hydroxyl-covered monoclinic HfO<sub>2</sub>(-111) with OH densities of 2.3 nm⁻² (terminal) and 2.3 nm⁻² (bridging), C atom (bonded to 3 H and C; one of 8 alike) of intact adsorbed Hf(OiPr)4, coverage 0.57 × 10¹⁴ cm⁻²; r2SCAN ΔSCF on r2SCAN+rVV10 geometries (remark: not checked against measurements); core-level C 1s binding-energy shift (relative to C bonded to 3 H and C in gaseous Hf(OiPr)4): -0.65 eV; initial-state part of the C 1s shift (relative to C bonded to 3 H and C in gaseous Hf(OiPr)4): 0.39 eV; final-state (screening) part of the C 1s shift (relative to C bonded to 3 H and C in gaseous Hf(OiPr)4): -1.04 eV
clean CoSi<sub>2</sub>(111) surface with Si–Co–Si trilayer termination, C atom (in a molecule with no bond to the surface; bonded to 2 H, C and Ga; one of 3 alike) of intact adsorbed GaEt3, coverage 0.91 × 10¹⁴ cm⁻²; RPBE ΔSCF on r2SCAN+rVV10 geometries (remark: not checked against measurements; at best metastable, as a reacted form is lower; a charge-transfer final state, so the main line may lie higher); core-level C 1s binding-energy shift (relative to C bonded to 2 H, C and Ga in gaseous GaEt3, after adding the adsorbate-free surface's work function): -2.05 eV
hydroxylated α-cristobalite SiO<sub>2</sub>(101) (single silanols, 4.9 OH/nm²), C atom (in CHFeO2; bonded to H and 2 O) of the adsorbed product of the step O-Fe(C5H5)* + HCOOH → O-Fe(O2CH)* + CpH (earlier: FeCp2 binds at O-H and loses Cp as CpH), coverage 0.61 × 10¹⁴ cm⁻²; PBEsol ΔSCF on r2SCAN+rVV10 geometries (remark: not checked against measurements; the product may have lower forms; less sure, as electrons probably drifted into a level that the hole pulls down); C 1s core-level shift relative to C bonded to H and 2 O in gas-phase HCOOH: -1.72 eV
bare TiN(100), C atom (in C4H12NSi; bonded to 3 H and C; one of 3 alike) of the adsorbed product of the step SiH2(NHtBu)2 → SiH2(NHtBu)* + NHtBu*, coverage 0.86 per nm²; r2SCAN ΔSCF on r2SCAN+rVV10 geometries (remark: not checked against measurements; the program warned about the relaxation's electronic state; the product may have lower forms; the hole is probably overscreened in this small cell); core-level C 1s binding-energy shift (relative to C bonded to 3 H and C in gaseous SiH2(NHtBu)2, after adding the adsorbate-free surface's work function): -1.11 eV; final-state (screening) part of the C 1s shift (relative to C bonded to 3 H and C in gaseous SiH2(NHtBu)2, after adding the adsorbate-free surface's work function): -1.68 eV
bare hexagonal La2O3(0001), C atom (in C5H7O2; bonded to H and 2 C) of reacted acetylacetone (enol) (split into C5H7O2 (on La) and H (on O)), coverage 0.83 per nm²; HSE06 ΔSCF on r2SCAN+rVV10 geometries (remark: not checked against measurements; other products may be lower; a little less sure, as it converged slowly); chemical shift ΔE<sub>b</sub> of the C 1s photoelectron line, taking C attached to H and 2 other C in gaseous acetylacetone as zero: -1.08 eV
clean Mo(110) surface, C atom (bonded to 2 H, N and C; one of 2 alike) of intact adsorbed SiH3(NEt2), coverage 0.89 × 10¹⁴ cm⁻²; r2SCAN ΔSCF on r2SCAN+rVV10 geometries (remark: not checked against measurements; at best metastable, as a reacted form is lower); core-level C 1s binding-energy shift (relative to C bonded to 2 H, N and C in gaseous SiH3(NEt2), after adding the adsorbate-free surface's work function): -1.22 eV; initial-state part of the C 1s shift (relative to C bonded to 2 H, N and C in gaseous SiH3(NEt2), after adding the adsorbate-free surface's work function): 1.11 eV; final-state (screening) part of the C 1s shift (relative to C bonded to 2 H, N and C in gaseous SiH3(NEt2), after adding the adsorbate-free surface's work function): -2.33 eV
fluorinated wurtzite ZnO(10-10), with 11.9 F per nm², C atom (bonded to 2 O and C) of intact adsorbed acetic acid, coverage 0.75 per nm²; PBEsol ΔSCF on r2SCAN+rVV10 geometries (remark: not checked against measurements; the surface is metastable, as it has a lower form; less sure, as electrons probably drifted into a level that the hole pulls down); C 1s CLS vs. the C site with 2 O and one C as bonded neighbors in gas-phase AcOH: 0.03 eV
pristine (-111) facet of m-ZrO<sub>2</sub>, C atom (bonded to H and 2 C; one of 5 alike) of intact adsorbed aniline, coverage 0.75 × 10¹⁴ cm⁻²; r2SCAN ΔSCF on r2SCAN+rVV10 geometries (remark: not checked against measurements); core-level C 1s binding-energy shift relative to C bonded to H and 2 C in gaseous aniline, a mean over 5 such atoms: 0.12 eV; initial-state part of the C 1s shift (relative to C bonded to H and 2 C in gaseous aniline, a mean over 5 such atoms): 1.21 eV; final-state (screening) part of the C 1s shift (relative to C bonded to H and 2 C in gaseous aniline, a mean over 5 such atoms): -1.09 eV
Ru(0001), with a quarter layer of O in hcp hollows (2×2), C atom (bonded to 2 H and 2 C) of intact adsorbed Si(nPr)(OMe)3, coverage 0.57 per nm²; r2SCAN ΔSCF on r2SCAN+rVV10 geometries (remark: not checked against measurements); core-level C 1s binding-energy shift (relative to C bonded to 2 H and 2 C in gaseous Si(nPr)(OMe)3, after adding the adsorbate-free surface's work function): -0.73 eV; initial-state part of the C 1s shift (relative to C bonded to 2 H and 2 C in gaseous Si(nPr)(OMe)3, after adding the adsorbate-free surface's work function): 1.06 eV; final-state (screening) part of the C 1s shift (relative to C bonded to 2 H and 2 C in gaseous Si(nPr)(OMe)3, after adding the adsorbate-free surface's work function): -1.79 eV
amorphous InGaZnO<sub>4</sub> with 6.9 OH groups/nm², C atom (in C10H31N5Ta; bonded to 3 H and N; one of 10 alike) of reacted Ta(NMe2)5 (turned into C10H31N5Ta (with H from the slab, on Ga and O)), coverage 0.86 × 10¹⁴ cm⁻²; PBEsol ΔSCF on r2SCAN+rVV10 geometries (remark: not checked against measurements; one small patch, and a learned potential made the glass; the surface is metastable, as it has a lower form; other products may be lower); C 1s core-level shift vs. C bonded to 3 H and N in gas-phase Ta(NMe2)5: -0.11 eV
(2×1)-reconstructed Si(100) surface with each dimer atom capped by one F, C atom (in C2H6N; bonded to 3 H and N; one of 2 alike) of reacted HfCp(NMe2)3 (split into C9H17FHfN2 (with F from the slab, with no bond to the surface) and C2H6N (on Si)), coverage 0.85 × 10¹⁴ cm⁻²; HSE06 ΔSCF on r2SCAN+rVV10 geometries (remark: not checked against measurements; other products may be lower); C 1s CLS (reference: C bonded to 3 H and 1 N in CpHf(NMe2)3 gas): 0.40 eV
GaN(0001), with OH on three in four of the top Ga atoms and H2O on the rest, C atom (in C2H5Zn; bonded to 2 H, C and Zn) of the adsorbed product of the step O-H* + ZnEt2 → O-ZnEt* + C2H6, coverage 0.95 per nm²; PBEsol ΔSCF on r2SCAN+rVV10 geometries (remark: not checked against measurements; the slab has an unscreened polarization field; the surface is metastable, as it has a lower form; the product may have lower forms); C 1s BE shift from C bonded to 2 H, C and Zn in gaseous ZnEt2: -1.47 eV
clean InP(110), C atom (in C2H5; bonded to 2 H and C, and to In of the surface) of the adsorbed product of the step ZnEt2 → ZnEt* + Et*, coverage 0.68 × 10¹⁴ cm⁻²; r2SCAN ΔSCF on r2SCAN+rVV10 geometries (remark: not checked against measurements; the product may have lower forms); C 1s chemical shift with respect to C bonded to 3 H and C in diethylzinc vapor: -2.27 eV; initial-state part of the C 1s shift (relative to C bonded to 3 H and C in gaseous ZnEt2): 0.40 eV; final-state (screening) part of the C 1s shift relative to C bonded to 3 H and C in gaseous ZnEt2: -2.67 eV
clean Al(111) surface, C atom (in C8H13Pt; bonded to 3 H and C) of the adsorbed product of the step Pt(MeCp)Me3 → Pt(MeCp)Me2* + Me*, coverage 0.91 × 10¹⁴ cm⁻²; PBEsol ΔSCF on r2SCAN+rVV10 geometries (remark: not checked against measurements; the product may have lower forms; the hole is probably overscreened in this small cell; a charge-transfer final state, so the main line may lie higher); core-level C 1s binding-energy shift (relative to C bonded to 3 H and C in gaseous Pt(MeCp)Me3, after adding the adsorbate-free surface's work function): -1.10 eV
clean Co(0001) surface, C atom (in C7H10Pt; bonded to H and 2 C; one of 2 alike) of reacted Pt(MeCp)Me3 (split into C7H10Pt (on Co) and 2 × CH3 (on Co)), coverage 1.19 × 10¹⁴ cm⁻²; r2SCAN ΔSCF on r2SCAN+rVV10 geometries (remark: not checked against measurements; other products may be lower); core-level C 1s binding-energy shift (relative to C bonded to H, 2 C and Pt in gaseous Pt(MeCp)Me3, a mean over 4 such atoms, after adding the adsorbate-free surface's work function): -1.41 eV; initial-state part of the C 1s shift (relative to C bonded to H, 2 C and Pt in gaseous Pt(MeCp)Me3, a mean over 4 such atoms, after adding the adsorbate-free surface's work function): 0.80 eV; final-state (screening) part of the C 1s shift (relative to C bonded to H, 2 C and Pt in gaseous Pt(MeCp)Me3, a mean over 4 such atoms, after adding the adsorbate-free surface's work function): -2.21 eV
cubic diamond (C), Al<sub>C</sub>–Ge<sub>C</sub> pair, charge +1, atom: C with 3 C at 1.51 to 1.53 Å and 1 Ge at 1.82 Å, 1.8 Å from the defect; HSE06 ΔSCF on r2SCAN geometries (remark: such values missed their lab check; one k-point can split like atoms by about 0.3 eV); binding-energy shift of the C 1s photoemission peak from its position in the defect-free material: -0.57 eV
amorphous Ta<sub>2</sub>O<sub>5</sub> with 4.7 OH groups/nm², C atom (in C8H24N4Ta; bonded to 3 H and N; one of 8 alike) of the adsorbed product of the step O-H* + Ta(NMe2)5 → O-Ta(NMe2)4* + HNMe2, coverage 0.79 × 10¹⁴ cm⁻²; r2SCAN ΔSCF on r2SCAN+rVV10 geometries (remark: not checked against measurements; one small patch, and a learned potential made the glass; the surface is metastable, as it has a lower form; the product may have lower forms); C 1s core-level shift vs. C bonded to 3 H and N in gas-phase Ta(NMe2)5: -0.94 eV; initial-state part of the C 1s shift (relative to C bonded to 3 H and N in gaseous Ta(NMe2)5): 0.16 eV; final-state (screening) part of the C 1s shift (relative to C bonded to 3 H and N in gaseous Ta(NMe2)5): -1.10 eV
amorphous Al<sub>2</sub>O<sub>3</sub> surface with F at an areal density of 7.2 atoms/nm², C atom (bonded to 3 H and Si; C-Si 1.87 Å) of intact adsorbed SiMe2(NMe2)2, coverage 0.90 × 10¹⁴ cm⁻²; r2SCAN ΔSCF on r2SCAN+rVV10 geometries (remark: not checked against measurements; one small patch, and a learned potential made the glass; the surface is metastable, as it has a lower form); C 1s core-level binding energy minus that of C bonded to 3 H and one Si in SiMe2(NMe2)2(g): 2.14 eV; initial-state contribution to ΔE<sub>B</sub>(C 1s), referenced to the C site with one Si and 3 H neighbors in Si(CH3)2[N(CH3)2]2(g): 2.81 eV; final-state (FS) component of the C 1s core-electron binding energy shift from C coordinated by 3 H and one Si in gas-phase bis(dimethylamino)dimethylsilane (BDMADMS): -0.67 eV
bare W(110), C atom (in C5H7O2; bonded to H and 2 C, and to W of the surface) of the adsorbed product of the step Cu(acac)2 → Cu(acac)* + acac*, coverage 0.88 per nm²; r2SCAN ΔSCF on r2SCAN+rVV10 geometries (remark: not checked against measurements; the product may have lower forms); E<sub>B</sub>(C 1s) + Φ(adsorbate-free surface) − E<sub>B</sub>(C 1s of C bonded to 4 H in gas-phase CH<sub>4</sub>): -1.76 eV; initial-state C 1s binding energy shift (vs. C bound to 4 H in gaseous CH<sub>4</sub>, work function of the adsorbate-free surface added): 2.44 eV; final-state (FS) term of the C 1s CLS (ref. C bound to 4 H in CH<sub>4</sub> gas, adsorbate-free surface WF added): -4.20 eV
clean MgO(100), C atom (bonded to 2 F and C, and to O of the surface) of intact adsorbed hexafluorobutadiene, coverage 0.71 × 10¹⁴ cm⁻²; r2SCAN ΔSCF on r2SCAN+rVV10 geometries (remark: not checked against measurements; at best metastable, as a reacted form is lower; less sure, as electrons probably drifted into a level that the hole pulls down); C 1s CLS vs. the C site with 2 F and one C as bonded neighbors in gas-phase C<sub>4</sub>F<sub>6</sub>: -0.82 eV; core-hole screening contribution to the C 1s binding energy shift with respect to C bound to 2 F and another C in gaseous C<sub>4</sub>F<sub>6</sub>: -0.79 eV
4H-SiC, F<sub>C</sub>–Mg<sub>Si</sub> pair, 4H polytype, charge +1, on the Si site with 4 C at 1.88 to 1.89 Å and the C site with 4 Si at 1.88 to 1.90 Å, atom: C with 3 Si at 1.81 to 1.83 Å and 1 Mg at 2.05 Å, 2.1 Å from the defect; PBEsol ΔSCF on r2SCAN geometries (remark: such values missed their lab check); C 1s XPS chemical shift vs. the equivalent site in the defect-free crystal: -0.85 eV; C 1s binding energy minus its site-averaged value in the defect-free lattice: -0.87 eV
bare (0001)-oriented β-Si<sub>3</sub>N<sub>4</sub> surface, C atom (bonded to H, 2 C and Zr) of intact adsorbed ZrCp(NMe2)3, coverage 0.67 × 10¹⁴ cm⁻²; r2SCAN ΔSCF on r2SCAN+rVV10 geometries (remark: not checked against measurements; the surface is metastable, as it has a lower form; partly dissociated, with a bond stretched by over 18%); carbon 1s core-level binding-energy shift relative to carbon bonded to H, 2 carbon and Zr in gaseous cyclopentadienyltris(dimethylamino)zirconium: -0.63 eV; initial-state part of the C 1s shift (relative to C bonded to H, 2 C and Zr in gaseous ZrCp(NMe2)3): 0.45 eV; final-state (screening) part of the C 1s shift (relative to C bonded to H, 2 C and Zr in gaseous ZrCp(NMe2)3): -1.08 eV
clean AlN(10-10), C atom (in C4F3; bonded to F and C, and to N of the surface) of reacted hexafluorobutadiene (split into 3 × F (on Al) and C4F3 (on Al and N)), coverage 1.08 × 10¹⁴ cm⁻²; r2SCAN ΔSCF on r2SCAN+rVV10 geometries (remark: not checked against measurements; other products may be lower; less sure, as electrons probably drifted into a level that the hole pulls down); C 1s CLS vs. the C site with 2 F and one C as bonded neighbors in gas-phase C<sub>4</sub>F<sub>6</sub>: -2.79 eV; core-hole screening contribution to the C 1s binding energy shift with respect to C bound to 2 F and another C in gaseous C<sub>4</sub>F<sub>6</sub>: -1.76 eV
clean In<sub>0.5</sub>Ga<sub>0.5</sub>As(110), C atom (bonded to 3 H and Si; one of 2 alike) of intact adsorbed SiMe2(NMe2)2, coverage 0.69 × 10¹⁴ cm⁻²; HSE06 ΔSCF on r2SCAN+rVV10 geometries (remark: not checked against measurements; the alloy is an ordered stand-in); C 1s core-level binding energy minus that of C bonded to 3 H and one Si in SiMe2(NMe2)2(g): -0.15 eV